Simulation summary

Task: estimate the r2SCAN+rVV10 result for a surface Cu atom (bonded to 2 O; 0.7 Å below the adsorbate-free surface's top heavy atom) beside reacted SiHMe3 (split into C3H9Si (on O) and OH (with O from the slab, with no bond to the surface)) on Cu₂O(111) (clean surface) (adsorbed at an areal density of 0.81/nm²) (remark: another termination may be more stable; the surface is metastable, as it has a lower form; includes a rearrangement of the slab; other products may be lower).
Answer: shortest Cu-O bond distance 1.84 Å and longest Cu–O bond 1.90 Å

Q: What does ωB97X-D3(BJ) give for the metathesis reaction NbHF₄ + AlH₃ → NbH₂F₃ + AlH₂F in the gas phase?
A: The d(Nb–H) of the new bond in the first product is 1.73 Å, the MBO(Nb–H) for the new bond in the first product is 0.98, the Hirshfeld partial charge on the Nb atom of the first product is 0.95 e, the Al–F internuclear separation for the new bond in the second-listed product is 1.66 Å, the Mayer's bond order for the new aluminum-fluorine bond in the second-listed product is 1.08 and the Hirshfeld partial charge q(Al) in the second product is 0.61 e.

Task: estimate the PBEsol ΔSCF on r2SCAN+rVV10 geometries result for a C atom (in C6H18HfN3; bonded to 3 H and N; C-N 1.47 Å; one of 5 alike) of the adsorbed product of the step Hf(NMe2)4 → Hf(NMe2)3* + NMe2* on uncovered (111) face of iridium (adsorbed at an areal density of 0.98/nm²) (remark: not checked against measurements; the product may have lower forms).
Answer: core-level C 1s binding-energy shift (relative to C bonded to 3 H and N in gaseous Hf(NMe2)4, a mean over 8 such atoms, after adding the adsorbate-free surface's work function) -0.02 eV

Task: estimate the DD-PBE0 on HSE06 geometries result for a defect pair of F substituting for C and vanadium substituting for Si in 4H-silicon carbide (space group P6₃mc) (4H polytype, charge -1, spin 3/2, on the hexagonal site of Si and the quasi-cubic site of C, about Cs symmetry, nucleus: C with 3 Si at 1.84 Å and 1 V at 2.04 Å, 2.04 Å from the atom with the most spin).
Answer: ¹³C isotropic hyperfine parameter a_iso -9.41 MHz, axial component b of the carbon-13 hyperfine tensor (A∥ = a + 2b) -0.45 MHz and spin density integrated over the atom's Voronoi cell 0.002 electrons

Q: What does a mean-field microkinetic model on rev-vdW-DF2 (worse than guessing on published processes) give for Co on Co(0001) by thermal ALD, CoCp(CO)2 pulse then N₂O pulse (doses: 10 Pa for 2 s then 100 Pa for 10 s, with 5 s purges) (remark: this model missed its lab check; may miss an oxide, with no Hubbard U; the model has no sink for the precursor's carbon, so any that stays limits growth; no sign that the precursor is stable; rests on which adsorbates are assumed to crowd each other; the precursor may go on decomposing, so the real window may end far lower; the film may be impure)?
A: The upper temperature limit of the ALD window (scanned from 50 to 400 °C) is 400 °C.

Q: What does DD-PBE0 on HSE06 geometries give for Cl on O's site next to Li on Ga's site in β-Ga2O3 (space group C2/m) (charge +1, spin 1, on the Ga site with 4 O at a mean 1.84 Å and the O site with 3 Ga at a mean 1.91 Å, about Cs symmetry, nucleus: Li with 3 O at 1.78 to 1.84 Å and 1 Cl at 2.24 Å, part of the defect, 1.84 Å from the atom with the most spin)?
A: The a_iso(⁷Li) is -4.18 MHz, the anisotropic ⁷Li hyperfine constant b (A∥ = a + 2b) is 1.97 MHz, the ⁷Li quadrupolar coupling constant CQ is -0.28 MHz and the spin density integrated over the atom's Voronoi cell is -0.011 electrons.

Q: What does r2SCAN molecular dynamics give for one impact of a neutral 50 eV Ar atom on a-SiO₂ surface at a free OH coverage of 1.4 per nm² (30° from the surface normal, b = 1.65 Å from O (0.6 Å below top) and b = 1.90 Å from Si (1.2 Å below top), T_slab = 0 K, depth below the uppermost host atom, negative above) (remark: one trajectory, not a mean; a learned potential made the glass)?
A: The distance from the projectile to the nearest atom at 26.7 fs is 2.15 Å, the distance from the projectile to the nearest atom at 31.2 fs is 2.21 Å, the distance from the projectile to the nearest atom at 53.6 fs is 1.74 Å, the distance from the projectile to the nearest atom at 60.5 fs is 1.48 Å, the distance from the projectile to the nearest atom at 96.5 fs is 2.14 Å and the distance from the projectile to the nearest atom at 240.5 fs is 3.16 Å.

Q: What does DD-PBE0 on HSE06 geometries give for a defect pair of Mg substituting for In and Ti substituting for In in bixbyite indium oxide (space group Ia3̄) (charge +1, spin 1/2, on the In site with 6 O at a mean 2.18 Å and the In site with 6 O at a mean 2.19 Å, about C1 symmetry, nucleus: In with 6 O at 2.15 to 2.32 Å, 3.65 Å from the atom with the most spin) (remark: a lower, rearranged state exists)?
A: The CQ(¹¹⁵In) is 179 MHz and the spin density integrated over the atom's Voronoi cell is -0.002 electrons.

Task: estimate the HSE06 result for Pt substituting for Mg in ordered Mg₀.₅Zn₀.₅Se (space group P4̄m2) (alloy with ordered site occupancies) (remark: spin-orbit coupling matters here, and is left out; less sure for a partly filled d or f shell; a charge may not be stable; the host's gap may be too narrow).
Answer: (-/2-) thermodynamic transition level above the valence band edge 2.74 eV and (-/2-) thermodynamic transition level below the conduction band edge 0.20 eV

Task: estimate the r2SCAN result for the antipolar Pbca phase of Hf₀.₅Zr₀.₅O₂ with 3.12% of anion sites occupied by N and 1.56% of O sites left vacant for charge compensation (lattice-matched to the polar phase's (001) plane under -2% biaxial strain, own minimum-energy orientation, cation disorder from a single Hf₁₆Zr₁₆O₆₁N₂ SQS) (remark: not checked against measurements).
Answer: relative energy (polar Pca2_1 film = 0) -41.1 meV per formula unit

Task: estimate the HISS result for an O vacancy with added H and F near the interface of amorphous HfO2 on amorphous SiO2 (1.2 Å into the amorphous HfO2 from interface 1) (remark: one site in one model; a metastable level in HSE06; the same calculation in HSE06 missed its lab check).
Answer: thermodynamic transition level ε(+2/+1) relative to the valence band maximum of amorphous HfO₂ 5.19 eV and thermodynamic transition level ε(+1/0) relative to the valence band maximum of amorphous HfO₂ 2.54 eV

Q: What does r2SCAN+rVV10 on rescaled r2SCAN geometries give for B at an interstitial site in tungsten carbide (space group P6̄m2) (p(B₂H₆) = p(H₂) = 1 bar, assuming no compound formation) (remark: not checked against measurements)?
A: The log10 of the equilibrium concentration of dissolved B in atoms per host atom at 100 °C is -4.2.